Computed values

At the DD-PBE0 on HSE06 geometries level, a Fe atom occupying a Si lattice site (Fe_Si) in 3C-SiC (3C polytype, charge -1, spin 5/2, about Td symmetry, nucleus: Si with 4 C at 1.85 to 1.89 Å, 3.08 Å from the atom with the most spin, mean of 12 alike) (remark: the isotropic part lacks core polarization) shows an isotropic ²⁹Si hyperfine coupling a of -4.39 MHz and an axial ²⁹Si hyperfine coupling b (A∥ = a + 2b) of -0.58 MHz.